{"compound": "RbI₂Br", "space_group": "No. 62", "method": "r2SCAN+rVV10", "average Bader volume of Rb [Å³]": 28.8, "average Bader volume of I [Å³]": 43.8, "average Bader volume of Br [Å³]": 40.1}
{"compound": "Cu₂Tl₂CsF₇", "space_group": "No. 71", "method": "r2SCAN meta-GGA", "m_h* along b [m₀]": 0.92, "hole mass along the a-axis [m₀]": 2.6}